We ran rev-vdW-DF2 on Mo(N(CH3)2) adsorbed on Mo/N-terminated β-Mo2N(001) and found that its net QTAIM charge on the adsorbate is -0.14 e, its Δφ on adsorption at 1.08 nm² per adsorbate is -0.56 eV and its maximum harmonic vibrational wavenumber of the adsorbate is 3009 1/cm.

When a complex of a zinc-on-gallium antisite defect and a substitutional nitrogen impurity at the oxygen site in IGZO (P2/m) (Ga and Zn ordered in rows, charge +1, spin 1/2, on the O site with 2 Ga and 2 Zn at a mean 1.99 Å, about Cs symmetry, nucleus: Zn with 4 O at 1.98 to 2.20 Å and 1 N at 2.20 Å, 2.2 Å from the atom with the most spin, mean of 2 alike) is calculated with HSE06 (remark: this charge is never the stable one; the isotropic part lacks core polarization), the isotropic hyperfine coupling constant of ⁶⁷Zn is 11.9 MHz and the Zn-67 anisotropic HFCC A_dip (A∥ = A_iso + 2A_dip) is 3.71 MHz.

When the Σ11 (441)/(-2-25)[1-10] asymmetric tilt grain boundary in fcc Al is calculated with r²SCAN + Landauer transport (remark: this method missed its lab check; a lower structure may exist), the AR is 0.421 fΩ m², the mean reflection coefficient for electrons arriving from the (441) grain is 35.8 %, the mean reflection coefficient for electrons arriving from the (2̄2̄5) grain is 38.4 % and the Landauer conductance per unit cross-sectional area is 0.8803 ×10¹⁵ S/m².

When the third saddle point on the path by which the OH⁻ anion cleaves the Si–N bond of the silicon nitride model compound Si(NHSiH₃)₂(NH₂)-NHSiH₃ in water (3 further explicit waters, etchant at 1 mol/L, associative path; at this point: Si-N breaks) is calculated with B3LYP-D4/C-PCM, the length of the Si–N bond to the leaving group is 2.414 angstrom and the imaginary frequency magnitude is 97 1/cm.

When the gas-phase protolysis Ir(Me-amd)(CO)2 + N2H4 → Ir(NH2NH)(CO)2 + HMe-amd (HMe-amd: N,N'-dimethylacetamidine, Me-amd: N,N'-dimethylacetamidinate) is calculated with PBE0-D3(BJ)//ωB97X-D3(BJ) (remark: the same calculation in ωB97M-V missed its lab check on transition metals' reaction enthalpies), the ΔH_rxn at 298 K is 57.4 kJ mol⁻¹.

We ran r²SCAN+rVV10 on rescaled rev-vdW-DF2 geometries on Ir in place of one Si atom 0.3 Å below the Ni/Si-terminated NiSi(111) surface (axes b < a < c, Ir relaxes off the site) (remark: the same calculation in rev-vdW-DF2 missed its lab check on pure metals) and found that its substitution energy of Ir for Si relative to bulk Ir and bulk Si is 1.31 eV and its ΔE_seg (this site minus the equivalent site at 4.9 Å depth) is -0.86 eV.

We ran ωB97M-V//ωB97X-D3(BJ) on the gas-phase dissociation SiI⁻ → Si + I⁻ (remark: not checked against measurements) and found that its dissociation energy D_0 is 1.48 eV.

We ran rev-vdW-DF2//r²SCAN+rVV10 on initially bare amorphous HfO2, after adsorbing 15.1 HCl per nm² (1.20 nm² cell) (remark: a rebuilt layer, which a real surface needn't reach; one patch of a glass that a learned potential made) and found that its vacuum level shift relative to the unmodified surface, referenced to the electrostatic potential deep in the slab is 0.98 eV.

We ran PBEsol on r²SCAN geometries on Cu on Mo's site in Mo2C (Pbcn) (rich limits set by the pure elements or spontaneous vacancies, ignoring other compounds) (remark: not checked against measurements) and found that its solution energy of Cu under Mo-rich conditions, relative to bulk Cu is 1.81 eV and its solution energy of Cu under C-rich conditions, relative to bulk Cu is 1.50 eV.

We ran harmonic transition-state theory on r²SCAN+rVV10//rev-vdW-DF2 on PH(ad) → H(ad) + P(ad) on IrSi(011) (Si termination, b < a < c) (remark: the same calculation in rev-vdW-DF2 missed its lab check on barriers) and found that its log10 of the forward rate coefficient in s⁻¹ at 200 °C is 9.1, its log10 of the forward rate coefficient in s⁻¹ at 300 °C is 9.8, its log10 of the forward rate coefficient in s⁻¹ at 400 °C is 10.3 and its lg(k_rev/s⁻¹) at 300 °C, site-normalised, unit coverages is 8.0.

We ran r²SCAN-D4//ωB97X-D3(BJ) on gaseous HfFCl2 (name: dichlorofluorohafnium) (remark: not checked against measurements) and found that its vertical ionisation energy (VIE) is 8.23 eV, its ionization energy (adiabatic) is 7.87 eV, its EA_vert is 1.09 eV, its electron affinity E(optimized neutral) − E(optimized anion) is 1.09 eV and its vertical electron detachment energy of the anion is 1.24 eV.

When (H₂)_i in amorphous In–Ga–Zn–O (In:Ga:Zn = 2:2:1) (mean over sites beside voids) is calculated with HISS + transition-state theory with r²SCAN prefactors (remark: a learned potential made the glass; not checked against measurements), the decimal logarithm of the lowest-barrier H₂ hopping rate per second at 100 °C, charge 0 is 2.4, the decimal logarithm of the lowest-barrier H₂ hopping rate per second at 250 °C, charge 0 is 5.3 and the decimal logarithm of the lowest-barrier H₂ hopping rate per second at 400 °C, charge 0 is 6.9.